First-principles data

We ran PBE0 on Al₅P₃As₂ (space group I4̄m2) and found that its computed band gap is 2.79 eV.
When RhPd₅ (space group P4/mmm) (ε_biax = -1% in the (100) plane) is calculated with PET-OMat-S (machine-learned potential), the frequency of the lowest Γ-point optical mode (negative values denote imaginary frequencies) is 67.66 cm-1.
When Na₃LiH₄ (space group Pm3̄m) is calculated with WC (remark: doubtful: it includes the strain energy of another functional's geometry), the mixing energy relative to LiH and NaH in the Fm3̄m structure is 42.72 meV/atom.
When ScPd₂Ga (space group P6₃/mmc) is calculated with DFT-PBEsol, the DOS within ~0.2 eV of EF is 0.633 states/eV per atom, the polycrystalline shear modulus in the Voigt-Reuss-Hill approximation is 37.43 GPa, the Hill-averaged Young's modulus is 102.9 GPa, the elastic constant C11 is 200.0 GPa, the elastic constant C12 is 122.3 GPa and the elastic constant C13 is 99.38 GPa.
When Sc₂CdGa₃ (space group P3m1) is calculated with optB88-vdW, the DOS within ~0.2 eV of EF is 0.471 states/eV per atom.
When Ta₃W₂ (space group I4/mmm) is calculated with DFT (LDA) (remark: doubtful: it includes the strain energy of another functional's geometry), the formation energy from the elements is -0.08 eV per atom.
When rhombohedral molybdenum(IV) sulfide (uniaxial strain ε = -1.5% along [112̄0]) is calculated with SevenNet-0+D3(BJ) (machine-learned potential), the ΔE vs. the undeformed cell is 1.881 meV/atom and the σ_uniaxial (tensile > 0) is -2.377 GPa.
When MgScCu₄ (space group F4̄3m) (under uniaxial strain of +2% in the [111] direction, other dimensions fixed) is calculated with DFT-HSE06 (remark: without LO-TO splitting), the ω_max(Γ) is 272 cm-1.
When RuAg₃ (space group P6̄m2) (at the lattice parameters of RuRh₃) is calculated with DFT-PBEsol (remark: doubtful), the largest local magnetic moment (spin contribution) is 0.405 μB.
We ran PBEsol+D3(BJ) on RbKLi₂Se₂ (space group P4mm) and found that its elastic constant C13 is 20.11 GPa, its elastic constant C33 is 48.19 GPa, its elastic constant C44 is 9.32 GPa, its Hill-averaged Poisson ratio is 0.278, its vL (polycrystal) is 3.777 km s⁻¹ and its transverse wave speed cT in a polycrystalline solid is 2.095 km s⁻¹.
We ran DFT-PBEsol on AlGa₂NAs₂ (space group Imm2) (uniaxial strain ε = +0.75% along [100]) and found that its cell volume per atom is 18.0 Å³ per atom.
When SrCdAsI (space group R-3m) (+2% biaxial strain in the (0001) plane, other dimensions held) is calculated with PET-OMat-S+D3(BJ) (machine-learned potential), the frequency of the lowest Γ-point optical mode (negative values denote imaginary frequencies) is 26.61 cm-1.
We ran PET-OMat-S (machine-learned potential) on Ag₂Pb₂Se₃ (space group C2/m) and found that its frequency of the lowest Γ-point optical mode (negative values denote imaginary frequencies) is 23.51 cm-1.
We ran DFT-PBEsol on CuRh₂Al₄ (space group Cmmm) and found that its K0 is 157 GPa.
We ran HISS on B19 MoPt ([010]–[001] shear strain: +1.2%) and found that its computed band gap is 0.00 eV.
We ran DFT-PBEsol on Y₃GaO₆ (space group Cmc2₁) (at 12 GPa) (remark: without LO-TO splitting) and found that its ω_max(Γ) is 699 cm-1.